Calculated properties

WC gives MgLa$_{2}$WO$_{6}$ in R$\bar{3}$, rhombohedral (ε$_{biax}$ = +3.6% in the (11$\bar{2}$0) plane) a calculated band gap of 0.0 eV. DFT (PBE) gives HgGaSeTe in C2 (on the lattice of InGaSeTe) a mean distance to the nearest neighbour of 2.603 Å and a mean distance from the Hg site to its first shell of neighbours of 3.614 Å. MACE-MPA-0 (machine-learned potential) predicts that TiNiSi$_{4}$ in R$\bar{3}$m, rhombohedral has a volume of 15 Å³/atom. r2SCAN+SOC gives hafnium(IV) silicate in F$\bar{4}$3m, cubic (uniaxially strained by -1.2% along [111]) an energy relative to the unstrained cell of 0.855 meV/atom and a uniaxial stress, positive in tension of -0.973 GPa.